Calculated properties

1. CoH(tmeda)Cl adsorbed on Al/Co-terminated CoAl(110), tmeda: tetramethylethylenediamine: rev-vdW-DF2 (remark: the program warned about an electronic state; some starts fell apart, so it may be short-lived) shortest bond from adsorbate Co to surface Al 2.42 Å, shortest bond from adsorbate Co to surface Co 2.44 Å, shortest bond from adsorbate Cl to surface Co 2.33 Å, shortest bond from adsorbate Cl to surface Al 2.71 Å, shortest bond from adsorbate H to surface Co 1.58 Å, longest Co-N bond length within the adsorbate 2.20 Å